First-principles data

- Si_Mo defect in a free-standing 2H-MoSe2 monolayer: r2SCAN+rVV10+SOC (remark: such values missed their lab check) donor level (+/0) above Ev -0.16 eV, donor level (+/0) below Ec 1.62 eV, ε(+1/0) vs. vacuum -5.64 eV, acceptor level (0/-) above Ev 0.85 eV, acceptor level (0/-) below Ec 0.61 eV, ε(0/-1) vs. vacuum -4.63 eV
- gas-phase reaction ReBr → Re + Br: a collision-limit estimate on r2SCAN-D4//PBE0-D3(BJ) (remark: not checked against measurements; a ground state's spin is unsure; the program warned about an electronic state) common logarithm of an upper bound on the high-pressure-limit rate constant in s⁻¹ at 200 °C -15.2, common logarithm of an upper bound on the high-pressure-limit rate constant in s⁻¹ at 300 °C -10.1, common logarithm of an upper bound on the high-pressure-limit rate constant in s⁻¹ at 400 °C -6.5
- gaseous Ru(N2), name: (dinitrogen)ruthenium: ωB97M-V//ωB97X-D3(BJ) (remark: the singlet is spin-contaminated, so the true gap is probably about twice this) relative electronic energy of the singlet (triplet = 0) 0.30 eV
- fivefold-coordinated site on the α-AlF3 (01-12) surface, top Al atom (originally bonded to 5 F) carrying 3 Me2amd (the surface has 3 F fewer; Me2amd = N,N'-dimethylacetamidinate), 1.92 nm^2 surface supercell: r2SCAN+rVV10 (remark: a state may be metastable) Bader charge of the Al atom 2.58 e, sum of the Bader charges of the ligands -2.35 e, outward relaxation of the Al atom 1.85 Å, shortest Al–surface bond length 1.77 Å, Nb(Al–surface), remaining 2
- amorphous Al2O3 with 7.2 F/nm², reaction Al* + 3 F* + CO(g) → Al vacancy + AlF3(CO)(g) at a top Al atom (originally bonded to 2 O and 2 F), 1.11 nm^2 surface supercell: RPBE//r2SCAN+rVV10 (remark: not checked against measurements; one patch of a glass that a learned potential made; the surface is metastable, as it has a lower form) total reaction energy per atom removed 1.24 eV
- TiO2 in the rutile structure with Mg on 1 of the Ti sites and 1 O site left vacant in 8 formula units, most stable configuration found, (101)-oriented film coherently strained on MoO2, P1 symmetry, axes of the ideal rutile cell, monodomain, 0 K, fixed strain: DFT-PBEsol (remark: the same calculation in r2SCAN+rVV10 missed its lab check; for one orientation of the dopants; the cell is polar, so this may be a frozen ferroelectric's response; undoped rutile TiO2 comes out much too soft) relative permittivity normal to the film between −1 and +1 MV/cm 110, induced polarization along the film normal at E = 1 MV/cm (stiffer bias polarity) 7.17 μC/cm2, stored energy density at an out-of-plane field of 1 MV/cm in the stiffer direction 3.29 J/cm³
- gaseous BMe2(NEt2), name: (diethylamino)dimethylborane: r2SCAN-D4//ωB97X-D3(BJ) (remark: not checked against measurements) adiabatic ionisation energy 7.91 eV
- gas-phase reaction Co(dmap)2 + H2O → Co(OH)(dmap) + Hdmap, dmap: 1-dimethylamino-2-propoxo: transition-state theory on ωB97M-V//PBE0-D3(BJ) (remark: not checked against measurements; the saddle lies below the separated products; spin-contaminated; the products need a change of spin; the barrier from the reactants' complex may be much higher) base-10 logarithm of the per-molecule reaction rate in s⁻¹ at 200 °C and p(co-reactant) = 100 Pa 0.6, base-10 logarithm of the per-molecule reaction rate in s⁻¹ at 300 °C and p(co-reactant) = 100 Pa 0.9, base-10 logarithm of the per-molecule reaction rate in s⁻¹ at 400 °C and p(co-reactant) = 100 Pa 1.1